Crystal & Space group & Theory & Real permittivity ε′ at 633 nm & Absorptive part ε_2 of the complex permittivity for 633 nm light \\
\hline
Ti5AlSb2 & I4/mcm & r2SCAN meta-GGA & 0.55 & 16 \\
Mg4In7Bi & C2/m & r2SCAN meta-GGA & -35 & 24 \\
Ru3Pt & P-6m2 & r2SCAN meta-GGA & -12 & 46 \\
Mg2Pd3Pt4 & C2/m & r2SCAN meta-GGA & -11 & 28 \\
La5In4Ga & P4/mmm & r2SCAN meta-GGA & -2.3 & 22 \\
Y12Ni5Sn & Immm & r2SCAN meta-GGA & 0.15 & 17 \\
Ir3Zn2Ga & Cmmm & r2SCAN meta-GGA & 1.6 & 9.2 \\
BaMgAlSn2 & I-4m2 & r2SCAN meta-GGA & 9.6 & 22 \\
La6Ge3TeS2 & C2/m & r²SCAN+rVV10 & 4.9 & 7.9 \\
Zr3Nb2Ge3 & P6_3/mcm & r2SCAN meta-GGA & 3.8 & 23 \\
YAg6Ga2 & P4/mmm & r2SCAN meta-GGA & -14 & 11 \\
Hf2CuP & P2_1/m & r2SCAN meta-GGA & 5.1 & 13 \\